rhombohedral CoNiSi4 (cobalt nickel silicide) (space group R-3m) (-1.6% [0001] uniaxial strain) was studied in DFT-PBE, where its average transverse strain equals 0.388 %.